Simulation summary

DFT (r2SCAN) run on Cd4AsP7 in #3 finished: volume per atom = 23 Å3/atom
rev-vdW-DF2 run on Au4Cs6BrCl in #139 finished: volume per atom = 39 Å3/atom
DFT-PBEsol run on GeSi3 in R3m, +1.6% biaxial strain in the (0001) plane finished: volume per atom = 21 Å3/atom
DFT-PBEsol run on CdPb3Se4 in #12, ε_biax = -2.25% in the (010) plane, all other strains zero finished: calculated minimum direct energy gap = 0.594 eV